{"formula": "an isolated pair of neutral Fe and Cd atoms", "case": "lowest electronic state found, relative to the separate atoms", "xc": "scalar-relativistic Hartree-Fock", "remark": "not checked against measurements", "interatomic potential energy U(r) at r = 1.3 Å [eV]": 46.14, "interatomic potential energy U(r) at r = 1.4 Å [eV]": 31.34, "interatomic potential energy U(r) at r = 1.5 Å [eV]": 21.70, "interatomic potential energy U(r) at r = 1.6 Å [eV]": 15.31, "interatomic potential energy U(r) at r = 1.8 Å [eV]": 7.720, "interatomic potential energy U(r) at r = 2 Å [eV]": 4.116}
{"formula": "an isolated pair of neutral P and Co atoms", "case": "lowest electronic state found, relative to the separate atoms", "xc": "scalar-relativistic Hartree-Fock", "remark": "not checked against measurements", "interatomic potential energy U(r) at r = 0.5 Å [eV]": 801.0, "interatomic potential energy U(r) at r = 0.6 Å [eV]": 464.5, "interatomic potential energy U(r) at r = 0.7 Å [eV]": 275.1, "interatomic potential energy U(r) at r = 0.8 Å [eV]": 159.5, "interatomic potential energy U(r) at r = 0.9 Å [eV]": 95.06, "interatomic potential energy U(r) at r = 1 Å [eV]": 59.73}